{"formula": "rhombohedral Al4 B1 P4 Sb1", "sg": "R3m, No. 160", "case": "at 3 GPa", "xc": "hybrid DFT (HSE06)", "average volume per atom [A^3/atom]": 19.6}